rev-vdW-DF2 gives Co(CH₃NC(CH₃)NCH₂)* on Co(0001) (remark: this method missed its lab check) an E_form using solid Co and CH₄, NH₃ and H₂ gases as references of 4.38 eV.

HSE06 predicts that V_O near the SiO₂/Si(001) interface (a-SiO₂, 3.1 Å from interface 2, 2-Si-bonded site, EF at Si VBM, chemical potential from the O₂ molecule) (remark: one site in one model; not checked against measurements) has an E_form(q = 0) of 5.50 eV.

optB88-vdW//rev-vdW-DF2 predicts that Al(acac)I adsorbed on Al/Co-terminated CoAl(110) (acac: acetylacetonate) (remark: the same calculation in rev-vdW-DF2 missed its lab check; a pose with a barely broken bond is lower; some starts fell apart, so it may be short-lived) has a formation energy referenced to solid Al and gas-phase CH₄, H₂O, HI and H₂ of -0.10 eV.

r2SCAN gives a substitutional nitrogen impurity (N_O) in amorphous In-Ga-Zn-O of composition In:Ga:Zn = 3:1:2 (O site originally coordinated by three In at 2.08, 2.09 and 2.12 Å, Fermi level at the CBM, relative to ½N₂ and ½O₂) (remark: a learned potential made the glass; not checked against measurements, and a related check on crystals missed; one site in one model) an E_form, charge state +1 of 5.33 eV.

optB88-vdW//rev-vdW-DF2 predicts that Ti(CH3CH(CH3)O)3N adsorbed on N/Ti-terminated TiN(100) (remark: the same calculation in rev-vdW-DF2 missed its lab check) has a formation energy referenced to solid Ti and gas-phase CH₄, H₂O, NH₃ and H₂ of -0.57 eV.

DD-PBE0 predicts that a water interstitial (H2O or 2 OH) in amorphous In-Ga-Zn oxide of atomic ratio In:Ga:Zn = 1:1:4 (at a site beside a void where it rests at charge 0 as two hydroxyls, with O bonded to Ga at 1.88 Å, Zn at 2.04 Å, Zn at 2.30 Å, and O bonded to Zn at 1.93 Å, Zn at 1.99 Å, Fermi level at the conduction band minimum, against water vapour) (remark: a learned potential made the glass; not checked against measurements, and a related check on crystals missed; without dispersion; one site in one model) has an E_form, charge state 0 of -0.84 eV.

r²SCAN+rVV10//rev-vdW-DF2 predicts that Ru(PF₂)₂(PF₃)₂(ads) on Ru(0001) (remark: the same calculation in rev-vdW-DF2 missed its lab check) has an E_form using solid Ru and HF, PH₃ and H₂ gases as references of -11.95 eV.

RPBE//rev-vdW-DF2 predicts that Mo((CH3)3CN) adsorbed on Mo(111) (remark: the same calculation in rev-vdW-DF2 missed its lab check) has an E_form using solid Mo and CH₄, NH₃ and H₂ gases as references of 3.15 eV.

r2SCAN gives an interstitial C atom close to the interface between SiO₂ and 4H-SiC(11-20) (0.9 Å into the amorphous SiO2 from interface 1, bonded to 1 C + 1 O at charge +2, bonded to 1 O at charge -2, Fermi level at the VBM of 4H-SiC, against graphite) (remark: one site in one model; includes a wider rearrangement of the stack; the defect moves or rebonds away from this site; not checked against measurements) an E_form(q = 0) of 1.05 eV.

RPBE//rev-vdW-DF2 gives CH₃CO(ads) on Rh(111) (remark: the same calculation in rev-vdW-DF2 missed its lab check) a ΔEf (vs. CH₄(g), H₂O(g), H₂(g)) of 2.34 eV.

RPBE//rev-vdW-DF2 predicts that MeCp adsorbed on Ir(111) (remark: the same calculation in rev-vdW-DF2 missed its lab check) has an energy of formation from CH₄(g) and H₂(g) of 6.44 eV.

HSE06 predicts that near-interfacial H_i defect in an a-Hf₀.₅Zr₀.₅O₂/a-SiO₂ stack (0.1 Å inside a-Hf₀.₅Zr₀.₅O₂ from interface 1, coordinated by 1 O (q = +1) or 1 Hf (q = -1), EF = EV of a-Hf₀.₅Zr₀.₅O₂, H₂ molecule reference) (remark: one site in one model; not checked against measurements) has an E_form(q = 0) of 2.39 eV.

HSE06 gives a substitutional chlorine impurity (Cl_O) in amorphous In-Ga-Zn-O of composition In:Ga:Zn = 2:1:2 (EF at CBM, vs. ½Cl₂ and ½O₂, original O-site coordination: 1 Zn (2.01 Å) + 3 In (2.08, 2.19, 2.24 Å)) (remark: a learned potential made the glass; not checked against measurements; one site in one model; the ion has left its site, so it's more like an interstitial near a neutral vacancy) an E_form, charge state -1 of 3.11 eV.

DD-PBE0 gives N on O's site in amorphous In-Ga-Zn oxide (In:Ga:Zn = 4:1:1) (at an O site originally bonded to In at 2.07 Å, In at 2.10 Å, In at 2.23 Å, Fermi level at the conduction band minimum, against ½N2 and ½O2) (remark: a learned potential made the glass; not checked against measurements, and a related check on crystals missed; a single hole may be bound too weakly; one site in one model) an E_form, charge state 0 of 4.72 eV.

r2SCAN gives one F atom replacing one O atom in a-InGaZnO₄ at a reduced density of 5.24 g/cm³ (½F₂ and ½O₂ reservoirs, electron chemical potential at the CBM, O site with Ga/Zn/In bonds of 1.82/1.90/2.11 Å in the defect-free cell) (remark: a learned potential made the glass; not checked against measurements; one site in one model) an E_form, charge state +1 of -0.87 eV.

rev-vdW-DF2 gives atomic Si adsorbed on Si-terminated C54-TiSi2(111) (remark: this method missed its lab check; the surface itself rearranges) an energy of formation from SiH₄(g) and H₂(g) of 0.04 eV.

HISS predicts that near-interfacial H_i defect in an a-HfO₂/a-InGaZnO₄ stack (5.4 Å into the amorphous InGaZnO4 from interface 2, bonded to 1 O at charge +1, bonded to 1 O at charge -1, Fermi level at the VBM of amorphous InGaZnO4, against H2 molecules) (remark: one site in one model; the H stays a proton, with its electrons on the stack's own atoms; not checked against measurements) has an E_form(q = 0) of 0.45 eV and an E_form(q = -1) of 3.66 eV.

r²SCAN+rVV10//rev-vdW-DF2 gives SiIOH surface species on an MoSi₂(112) slab (tetragonal, Si-terminated) (remark: the same calculation in rev-vdW-DF2 missed its lab check) a ΔEf [H₂O(g)/SiH₄(g)/HI(g)/H₂(g) reference] of -2.43 eV.

r2SCAN gives the Cl_O defect in a-Ga-Zn-O (Ga/Zn = 1/2) (EF at CBM, vs. ½Cl₂ and ½O₂, original O-site coordination: 1 Ga (1.92 Å) + 3 Zn (1.96, 1.99, 2.09 Å)) (remark: a learned potential made the glass; not checked against measurements; one site in one model; in a larger cell the conduction band may take its electrons; includes a lasting rearrangement of the glass) an E_form, charge state -1 of 2.54 eV.

HISS gives a silicon vacancy close to the Si(001)/HfO₂ interface (4.6 Å into the Si from interface 1, the upper (001) face of Si against HfO2, at a site bonded to 4 Si, Fermi level at the VBM of Si, against Si) (remark: one site in one model; the defect moves or rebonds away from this site; not checked against measurements) an E_form(q = 0) of 2.89 eV and an E_form(q = -2) of 5.63 eV.

HSE06 (relaxed in HSE06) predicts that Cl on O's site in amorphous In-Ga-Zn oxide (In:Ga:Zn = 1:3:2) (at an O site originally bonded to Ga at 1.84 Å, Zn at 1.98 Å, Ga at 2.01 Å, Zn at 2.16 Å, Fermi level at the conduction band minimum, against ½Cl2 and ½O2) (remark: a learned potential made the glass; not checked against measurements; one site in one model; the ion has left its site, so it's more like an interstitial near a neutral vacancy) has an E_form, charge state -1 of 3.60 eV.

r²SCAN+rVV10//rev-vdW-DF2 gives CH₂NCH on Si-terminated CoSi₂(111) (remark: the same calculation in rev-vdW-DF2 missed its lab check) a ΔEf (vs. CH₄(g), NH₃(g), H₂(g)) of 3.09 eV.

HISS predicts that interstitial oxygen near the interface of SiO₂ on Si₃N₄ (0.5 Å into the amorphous Si3N4 from interface 1, bonded to 2 Si at charge +1, bonded to 2 Si at charge -2, Fermi level at the VBM of amorphous Si3N4, against O2 molecules) (remark: one site in one model; the defect moves or rebonds away from this site; its depth differs with its charge; not checked against measurements) has an E_form(q = -1) of 0.96 eV.

r²SCAN+rVV10//rev-vdW-DF2 predicts that Cp adsorbed on Al/Sc-terminated Al3Sc(111) (remark: the same calculation in rev-vdW-DF2 missed its lab check) has an energy of formation from CH₄(g) and H₂(g) of 5.09 eV.